Calculated properties

- Li2BaSnO4 (space group I-42m): SCAN+rVV10 heat of formation -2.30 eV atom⁻¹
- ZnTi₃C₂ MAX phase: r2SCAN heat of formation -0.82 eV atom⁻¹
- Co₂NbMg (space group P4/mmm): r2SCAN-L heat of formation -0.11 eV atom⁻¹
- In₃Al₃SbAs₅ (space group Cm): optB86b-vdW (remark: doubtful: it includes the strain energy of another functional's geometry) heat of formation -0.11 eV atom⁻¹
- Au2ZnSiS2Se2 (space group C2): r2SCAN heat of formation -0.36 eV atom⁻¹
- plumbic oxide (space group Pnma): SevenNet-l3i5 (machine-learned potential) heat of formation -0.77 eV atom⁻¹ [experimental value: PbO2 (rutile, P42/mnm): formation enthalpy -277 kJ/mol (298 K)]
- Mo2In3Sb (space group Fmm2): r2SCAN heat of formation 0.11 eV atom⁻¹
- W₂Nb₂CN₃ (space group P3m1): optPBE-vdW (remark: doubtful: it includes the strain energy of another functional's geometry) heat of formation -0.69 eV atom⁻¹
- Al₂NbC₂ (space group R3̄m): RPA@r2SCAN heat of formation -0.26 eV atom⁻¹
- Cu₃Ag₂Ta (space group P4mm): SCAN (remark: doubtful: it includes the strain energy of another functional's geometry) heat of formation 0.14 eV atom⁻¹
- Pt₂Ru₄MoTa (space group I4/mmm): optPBE-vdW heat of formation -0.30 eV atom⁻¹
- sodium lanthanum titanate (space group C2/m): LDA heat of formation -3.24 eV atom⁻¹